Calculated properties

Y2MnRu3 (R-3m), 99Ru Mössbauer spectrum; DFT (r2SCAN); Ru Mössbauer shift δ (w.r.t. Ru metal) 0.12 mm/s; electric quadrupole interaction parameter eQV_zz for ruthenium -0.23 mm/s; EFG tensor eigenvalue Vzz for Ru -3.03 ×10²¹ V/m²; electric field gradient asymmetry η at the ruthenium nucleus 0.16